interstitial H near the HfO₂/Ge(001) interface, 0.1 Å into the Ge from interface 2, the lower (001) face of Ge against HfO2, bonded to 1 O at charge +1, bonded to 1 O at charge -1 by hybrid DFT (HSE06) (remark: one site in one model; the H stays a proton, with its electrons on the stack's own atoms; this method missed its lab check) => isotropic Ge-73 hyperfine coupling of the atom with the most spin (charge state 0) -191.6 MHz